Compound, Symmetry, System, Method, Remark, Result
NdSF, P4/nmm, "F_S defect, in the growth environment that most promotes this defect", r2SCAN with HSE06 band edges, further charges may be stable, midgap formation energy -0.65 eV
Ti4GeC3 MAX phase, -, "(0001) facet, outermost layer Ti, subsurface C", DFT (r2SCAN), -, work function 4.70 eV